First-principles data

InSiTe₃ in #162, point defect V_Te by r2SCAN+rVV10 with HSE06 band edges => number of unpaired electrons in the +2 charge state 0.00, number of unpaired electrons in the +1 charge state 1, number of unpaired electrons in the 0 charge state 0.00
LiB₁₃C₂ in #74, point defect P_C by r2SCAN with HSE06 band edges => number of unpaired electrons in the +1 charge state 0.00, number of unpaired electrons in the 0 charge state 1, number of unpaired electrons in the -1 charge state 0.00
cubic indium(III) phosphide in #216, point defect Mo_In by r2SCAN+rVV10 with HSE06 band edges => number of unpaired electrons in the +1 charge state 2, number of unpaired electrons in the -1 charge state 0.00
1T-TiS2 in P-3m1, Nb on Ti's site by r2SCAN+rVV10 with HSE06 band edges => number of unpaired electrons in the +1 charge state 0.00, number of unpaired electrons in the 0 charge state 1